Computed values

compound & space group & case & functional & remark & generalised configuration coordinate offset ΔQ between the -2 and -3 charge states [amu^½ Å] & maximum atomic displacement between charge states -2 and -3 [Å] \\
\hline
monoclinic HfO2 & P21/c & interstitial H next to interstitial O, net spin 1 μB at charge -2 and 0 μB at charge -3, in a metastable form at charge -2 & HSE06 & one charge is never the lowest (negative U); the pair isn't bound at some charges & 3.06 & 0.42 \\
beta-silicon nitride & P6_3/m, no. 176 & complex of a substitutional P impurity at the Si site and a vacancy on the N sublattice, N site with Si coordination number 3 and average bond distance 1.74 Å, supercell moment 0 μB for charge -2, 1 μB for charge -3 & r2SCAN & it has rearranged away from the named sites & 4.36 & 0.57 \\